First-principles data

Task: estimate the r2SCAN result for CaAlB14 in Imma.
Answer: E_form -0.20 eV/atom

Q: What does r²SCAN+rVV10 give for K2Pu3Cl8 in C2/m?
A: The E_form is -2.26 eV/atom.

Q: What does r2SCAN give for Hf₃Ti₃GaSb₂ in P6̄2m, #189?
A: The E_form is -0.61 eV/atom.

Q: What does r2SCAN give for IrPt2Cu in Cmmm?
A: The E_form is -0.08 eV/atom.

Q: What does r²SCAN+rVV10 give for digallium triselenide in P6₁22, #178?
A: The E_form is -0.66 eV/atom.
Measurements on Ga2Se3 (phase not stated) find a formation enthalpy of -406 kJ/mol.

Q: What does r2SCAN give for Nb₂PdPt in Cmmm, #65?
A: The E_form is -0.51 eV/atom.

Task: estimate the r2SCAN result for ZrRuRhAl in F4̄3m, #216.
Answer: E_form -0.96 eV/atom

Task: estimate the r²SCAN+U result for Cs₂VF₄ in I4/mmm, #139.
Answer: E_form -3.02 eV/atom

Q: What does r2SCAN give for RaNi₂S₄ in P2₁/m, #11?
A: The E_form is -0.96 eV/atom.

Task: estimate the r2SCAN result for Na₂ZnBe₂O₄ in C2/m, #12.
Answer: E_form -2.12 eV/atom

Q: What does r²SCAN+rVV10 give for C₁₄H₁₂B₂F₈N₂O₂ in P2₁/c, #14?
A: The E_form is -0.90 eV/atom.

Task: estimate the r²SCAN+U result for Cs₂CrCl₅·4H₂O in C2/c, #15.
Answer: E_form -1.44 eV/atom

Task: estimate the r²SCAN+rVV10 result for CoSn₃Te in P2₁, #4.
Answer: E_form -0.03 eV/atom

Task: estimate the r2SCAN result for Zr5NiAs3 in P63/mcm.
Answer: E_form -1.00 eV/atom

Task: estimate the r2SCAN result for Ba₄RhGa₃ in Pmm2, #25.
Answer: E_form -0.44 eV/atom

Task: estimate the r²SCAN+U+rVV10 result for Cs₃RbMn₂Br₈ in P3̄m1, #164.
Answer: E_form -1.67 eV/atom

Q: What does r2SCAN give for Ca₂YPd₂ in P4/mbm, #127?
A: The E_form is -0.61 eV/atom.

Q: What does r2SCAN give for ilmenite-type LiTaO3 in R-3?
A: The E_form is -2.89 eV/atom.
Experiment gives LiTaO3 (hexagonal, R3c) a formation enthalpy of -1419.2 kJ/mol (298 K).

Task: estimate the r²SCAN+rVV10 result for C₃₀H₁₈N₄ in P1̄, #2.
Answer: E_form 0.10 eV/atom

Q: What does r²SCAN+rVV10 give for NaYIn2Br6 in R3?
A: The E_form is -1.49 eV/atom.

Q: What does r2SCAN give for Sc₂Pd₃Si₂ in Pbam, #55?
A: The E_form is -0.98 eV/atom.

Q: What does r2SCAN give for DyZn₅Al₃ in I4/mmm, #139?
A: The E_form is -0.27 eV/atom.

Task: estimate the r2SCAN result for LiPuSe₂ in R3̄m, #166.
Answer: E_form -1.76 eV/atom

Q: What does r2SCAN give for Ca₂Cu₂As₃ in Cmcm, #63?
A: The E_form is -0.71 eV/atom.